Compound & Symmetry & System & Theory & Work function [eV] \\
\hline
(10-10) Al$_3$Ba$_3$In$_2$ surface & No. 194 & 2 Ba termination above 2 Al & r²SCAN & 2.30 \\